Simulation summary

formula, space group, theory, result
tetragonal SrLa₂Mn₆Ge₆, I4/mmm, DFT (r2SCAN), volume 20 Å³/atom
hexagonal Sc₁₀Ge₃Te₃, P-62m, DFT (r2SCAN), total magnetic moment per atom 0.2 μB/atom
Zn3(PO4)2, C2/c, hybrid DFT (HSE06), calculated bandgap 5.6 eV
tetragonal TiSn₂O₄, P4₂/mbc, Boltzmann equation in r2SCAN, "wave-like tunneling fraction of the lattice thermal conductivity at 300 K from the Boltzmann transport equation with r2SCAN 17.49 %; κph anisotropy (most conductive over least conductive direction) at T = 300 K in r2SCAN 2.76; smallest principal value of the lattice thermal conductivity tensor at 300 K calculated with the r²SCAN functional 2.04 W/mK; mean phonon Γ/ω (r2SCAN, 300 K) 5.9 %; average lattice thermal conductivity at 300 K from the Boltzmann transport equation with r2SCAN 3.24 W/mK"